DFT results

tetragonal strontium calcium bismuth sulfide Sr2Ca2Bi2S (#139)
functional: r2SCAN+rVV10
theoretical minimum direct band gap with spin-orbit coupling: 0.83 eV

hexagonal samarium magnesium aluminum sulfide Sm3MgAlS7 (#173)
functional: r2SCAN meta-GGA
V/N: 21.7 Å³ per atom

orthorhombic Ba1 Ge4 Rh2 S6 (#61)
functional: r2SCAN meta-GGA
germanium 4p occupation number per atom: 2.2
sulfur 3p occupation number per atom: 4.6
occupied S 3p band centre relative to the VBM: -2.84 eV

Cu2AuSnSe4 (I-42m)
functional: r2SCAN meta-GGA
Cu 3d contribution to N(EF) in states per eV per Cu atom: 0.53
Au 5d contribution to N(EF) in states per eV per Au atom: 0.46
Sn 5s contribution to N(EF) in states per eV per Sn atom: 0.014
Sn 5p contribution to N(EF) in states per eV per Sn atom: 0.067
Se 4p contribution to N(EF) in states per eV per Se atom: 0.57

tetragonal Nb-W-Mo compound NbWMo2 (#123)
functional: r2SCAN meta-GGA
(ρλ)_max (worst transport axis): 8.56 ×10⁻¹⁶ Ω m²

Ti2NiP (P21/m)
functional: r2SCAN meta-GGA
Bader partial charge averaged over Ti sites: 1.40 e
Bader partial charge averaged over Ni sites: -1.22 e
Bader partial charge averaged over P sites: -1.58 e

monoclinic Cl1 P5 Sc6 (#12)
functional: r2SCAN meta-GGA
lightness in the CIE L*a*b* color space: 66
CIELAB red-green coordinate a*: 0.00
CIELAB b*: -3
colour coordinate C* (CIELAB): 3

monoclinic aluminum niobium oxide AlNbO4 (#12)
functional: r2SCAN+SOC
SOC-induced valence-band spin splitting: 0.00 meV
linear-in-k valence-band spin-splitting parameter: 0.00 eV Å
conduction-band spin splitting: 0.00 meV
CB spin-splitting coefficient α: 0.00 eV Å